Simulation summary

the reaction CH3CHF2(g) + e⁻ → CH3CHF⁺(g) + F(g) + 2e⁻ (parent molecule: 1,1-difluoroethane) was studied in PBE0-D3(BJ)//ωB97X-D3(BJ), where its thermochemical threshold energy at 0 K equals 12.93 eV.
the gas-phase electron-impact dissociative ionization Ni(C2H4)(CO) + e⁻ → C2H4⁺ + Ni(CO) + 2e⁻ was studied in PBE0-D3(BJ)//ωB97X-D3(BJ) (remark: not checked against measurements), where its thermochemical threshold energy at 0 K equals 11.94 eV.
Within ωB97M-V//ωB97X-D3(BJ), Br⁻ production by DEA to gas-phase RhOBr with RhO as the neutral fragment (remark: not checked against measurements) is found to have a thermochemical threshold energy at 0 K of -0.59 eV.
the gas-phase dissociative ionization e⁻ + TaCl3(NEtMe) → TaCl2(NEtMe)⁺ + Cl + 2 e⁻ was studied in PBE0-D3(BJ)//ωB97X-D3(BJ) (remark: not checked against measurements), where its thermochemical threshold energy at 0 K equals 11.05 eV.
the gas-phase ion-pair formation e⁻ + SiCl2(OtBu) → SiCl(OtBu)⁺ + Cl⁻ + e⁻ was studied in ωB97M-V//ωB97X-D3(BJ) (remark: not checked against measurements), where its thermochemical threshold energy at 0 K equals 7.78 eV.
Within ωB97M-V//ωB97X-D3(BJ), the gas-phase dissociative electron attachment e⁻ + BMe2F → BMeF + CH3⁻ (remark: not checked against measurements) is found to have a thermochemical threshold energy at 0 K of 4.54 eV.
the gas-phase ion-pair formation e⁻ + BH(OH2) → BH⁻ + H2O⁺ + e⁻ was studied in r2SCAN-D4//ωB97X-D3(BJ) (remark: not checked against measurements; a structure keeps a stray imaginary mode; the neutral has a lower form), where its thermochemical threshold energy at 0 K equals 12.37 eV.
the gas-phase dissociative electron attachment e⁻ + Ti(OMe)4(OH2) → Ti(OMe)3(OH2)⁻ (as loosely held pieces) + OCH3 was studied in r2SCAN-D4//ωB97X-D3(BJ) (remark: not checked against measurements; a ground state's spin is unsure), where its thermochemical threshold energy at 0 K equals 4.00 eV.
the gas-phase ion-pair formation e⁻ + SiMe3(SMe) → SiMe2(SMe)⁺ + CH3⁻ + e⁻ was studied in B2GP-PLYP-D3(BJ)//ωB97X-D3(BJ) (remark: not checked against measurements), where its thermochemical threshold energy at 0 K equals 9.80 eV.
the gas-phase dissociative electron attachment e⁻ + SbH2(NHMe) → SbH(NHMe)⁻ + H was studied in CCSD(T)//ωB97X-D3(BJ) (remark: not checked against measurements), where its thermochemical threshold energy at 0 K equals 1.57 eV.
Within r2SCAN-D4//ωB97X-D3(BJ), the gas-phase dissociative electron attachment e⁻ + TeMe(SH) → TeMe⁻ + SH (remark: not checked against measurements) is found to have a thermochemical threshold energy at 0 K of 0.57 eV.
the electron-attachment-induced fragmentation of vapor-phase MoF2Cl4 into MoFCl4⁻ and neutral F was studied in PBE0-D3(BJ)//ωB97X-D3(BJ) (remark: not checked against measurements), where its thermochemical threshold energy at 0 K equals -1.15 eV.
the gas-phase dissociative ionization e⁻ + TaCl4(NHtBu) → TaCl4⁺ + NHtBu + 2 e⁻ was studied in r2SCAN-D4//ωB97X-D3(BJ) (remark: not checked against measurements), where its thermochemical threshold energy at 0 K equals 10.39 eV.
the electron-attachment-induced fragmentation of vapor-phase SiFBr2 into SiFBr⁻ and neutral Br was studied in ωB97M-V//ωB97X-D3(BJ) (remark: not checked against measurements), where its thermochemical threshold energy at 0 K equals 1.03 eV.
Within PBE0-D3(BJ)//ωB97X-D3(BJ), the gas-phase dissociative ionization e⁻ + AlMe2(nPr) → AlMe2⁺ + nPr + 2 e⁻ (remark: not checked against measurements) is found to have a thermochemical threshold energy at 0 K of 9.34 eV.
Within ωB97M-V//ωB97X-D3(BJ), the gas-phase ion-pair formation e⁻ + Si(iPr)F2 → SiF2⁻ + iPr⁺ + e⁻ (remark: not checked against measurements) is found to have a thermochemical threshold energy at 0 K of 8.34 eV.